First-principles data

| compound | symmetry | theory | result |
|---|---|---|---|
| Tl3Pm2AcTe6 | C2/m | r2SCAN+rVV10 shifted to the HSE06 gap | long-wavelength limit of the optical refractive index n<sub>∞</sub> 2.93; high-frequency dielectric constant ε<sub>∞</sub> 8.60; n(589 nm) 3.40; long-wavelength birefringence 0.020; Δn at 589 nm 0.021; absorption threshold for vertical transitions at α = 1 μm⁻¹ 2.29 eV |
| KBaBiO<sub>4</sub> | I4mm | r2SCAN shifted to the HSE06 gap | long-wavelength limit of the optical refractive index n<sub>∞</sub> 2.02; high-frequency dielectric constant ε<sub>∞</sub> 4.09; n(589 nm) 2.13; long-wavelength birefringence 0.097; Δn at 589 nm 0.110; absorption threshold for vertical transitions at α = 1 μm⁻¹ 2.87 eV |
| K<sub>4</sub>UO<sub>2</sub>(PO<sub>4</sub>)<sub>2</sub> | P4<sub>2</sub>/nmc | r2SCAN shifted to the HSE06 gap | long-wavelength limit of the optical refractive index n<sub>∞</sub> 1.62; high-frequency dielectric constant ε<sub>∞</sub> 2.63; n(589 nm) 1.64; long-wavelength birefringence 0.043; Δn at 589 nm 0.036; Abbe's number 40 |
| tetragonal tungsten bronze K<sub>2</sub>CeNb<sub>5</sub>O<sub>15</sub> | - | r2SCAN+U shifted to the HSE06 gap | long-wavelength limit of the optical refractive index n<sub>∞</sub> 2.18; high-frequency dielectric constant ε<sub>∞</sub> 4.74; n(589 nm) 2.26; long-wavelength birefringence 0.020; Δn at 589 nm 0.014; absorption threshold for vertical transitions at α = 1 μm⁻¹ 2.73 eV |